Calculated properties

| Crystal | Theory | Remark | Shortest bond from adsorbate Ru to surface Ru [Å] | Shortest Ru–Al bond length between adsorbate and surface [Å] | Shortest C–Al bond length between adsorbate and surface [Å] | Shortest C–Ru bond length between adsorbate and surface [Å] | d$_{max}$(Ru-C) within the adsorbate [Å] | d$_{max}$(C-C) within the adsorbate [Å] |
|---|---|---|---|---|---|---|---|---|
| Ru(cyclo[CCHCHCHCH])Cp adsorbed on Al/Ru-terminated RuAl(110) | rev-vdW-DF2 | an adsorbate's ring lies on the surface, and has nearly left its metal | 2.53 | 2.60 | 2.13 | 2.22 | 2.31 | 1.49 |